Q: What does rev-vdW-DF2 give for CH3CH2OH adsorbed on Ru(0001) precovered with 1.3 dmbd per nm² (1.59 nm² cell, dmbd: 2,3-dimethylbutadiene) (remark: this method missed its lab check on clean surfaces)?
A: The ΔE_ads (negative for stable adsorption) is -0.74 eV.